Calculated properties

As1 Na1 [P212121] was studied in r2SCAN, where its avg. Bader charge (Na) equals 0.83 e and its avg. Bader charge (As) equals -0.83 e.